DFT results

- K7O2Br3 (I4/mmm): r2SCAN+rVV10 mean Bader basin volume (K) 22.1 Å³, mean Bader basin volume (O) 20.1 Å³, mean Bader basin volume (Br) 49.1 Å³
- C10H26IKN2O6 (P-1, #2): r2SCAN+rVV10 shifted to the HSE06 gap onset of direct absorption at 1 per μm 5.99 eV, theoretical onset above band gap 0.04 eV, onset of direct absorption at 10 per μm 6.64 eV, direct absorption at 589 nm 0.00 per μm, efficiency of an ideal solar cell 0.5 μm thick by direct absorption 0.0 %
- NbVF6 (Fm-3m): r2SCAN+U energy of formation -3.17 eV/atom
- NaLiRuCl6 (P-31c, #163): HSE06 theoretical least direct gap 1.74 eV